rhombohedral YOF, Si dopant on a F site; DD-RSH-CAM (remark: this charge state isn't settled); magnitude of the Si displacement from its lattice site for defect charge -1: 2.01 angstrom; magnitude of the Si displacement from its lattice site for defect charge -2: 0.76 angstrom; magnitude of the Si displacement from its lattice site for defect charge -3: 0.76 angstrom